First-principles data

formula & symmetry & case & method & result \\
\hline
Pd6 Y1 Zr1 & Fm-3m & spin-orbit: if heavy & r2SCAN & ρ(300 K) for 8 nm × 8 nm wire (r2SCAN, SOC-corrected where applicable) 17.1 micro-ohm cm \\
K1 Zn13 & Fm-3c & spin-orbit: if heavy & r2SCAN & ρ(300 K) for 8 nm × 8 nm wire (r2SCAN, SOC-corrected where applicable) 52.5 micro-ohm cm \\
B2 Cr2 Si1 & Cmmm & spin-orbit: if heavy & r2SCAN & ρ(300 K) for 8 nm × 8 nm wire (r2SCAN, SOC-corrected where applicable) 19.7 micro-ohm cm \\
WC-type molybdenum monocarbide & - & spin-orbit: if heavy & r2SCAN & ρ(300 K) for 8 nm × 8 nm wire (r2SCAN, SOC-corrected where applicable) 22.3 micro-ohm cm \\
Cr3 Si4 & I4/mmm & - & r2SCAN & ρ(300 K) for 8 nm × 8 nm wire (r2SCAN, SOC-corrected where applicable) 46.4 micro-ohm cm; Drude relaxation time at 300 K (r2SCAN, with any spin-orbit correction) 28.9 fs; phonon contribution to the resistivity at 77 K from Ziman's formula with the r2SCAN functional and any spin-orbit coupling (SOC) correction 1.83 micro-ohm cm; unscreened free-carrier plasma energy (r2SCAN meta-GGA, any SOC correction included) 2.33 eV; (1/ρ)(dρ/dT) of the phonon-limited resistivity at 300 K in r2SCAN with any SOC correction 0.440 % per K; ρ_max/ρ_min over crystal directions 2.69 \\
B8 Be2 Ti5 & Cmmm & - & r2SCAN & ρ(300 K) for 8 nm × 8 nm wire (r2SCAN, SOC-corrected where applicable) 26.0 micro-ohm cm; Drude relaxation time at 300 K (r2SCAN, with any spin-orbit correction) 23.4 fs; phonon contribution to the resistivity at 77 K from Ziman's formula with the r2SCAN functional and any spin-orbit coupling (SOC) correction 0.73 micro-ohm cm; unscreened free-carrier plasma energy (r2SCAN meta-GGA, any SOC correction included) 3.57 eV; phonon-limited TCR at 300 K 0.493 % per K; r2SCAN electrical resistivity anisotropy ratio (max/min, including any SOC correction) 1.45 \\
Zr3O & R-3c & - & r2SCAN & ρ(300 K) for 8 nm × 8 nm wire (r2SCAN, SOC-corrected where applicable) 54.9 micro-ohm cm; Drude relaxation time at 300 K (r2SCAN, with any spin-orbit correction) 18.7 fs; Ziman resistivity ρe-ph at T = 77 K 8.18 micro-ohm cm; unscreened free-carrier plasma energy (r2SCAN meta-GGA, any SOC correction included) 2.13 eV; (1/ρ)(dρ/dT) of the phonon-limited resistivity at 300 K in r2SCAN with any SOC correction 0.373 % per K; r2SCAN electrical resistivity anisotropy ratio (max/min, including any SOC correction) 2.30 \\
Ga2 Rh3 Zn1 & P4/mmm & spin-orbit: if heavy & r2SCAN & ρ(300 K) for 8 nm × 8 nm wire (r2SCAN, SOC-corrected where applicable) 27.6 micro-ohm cm \\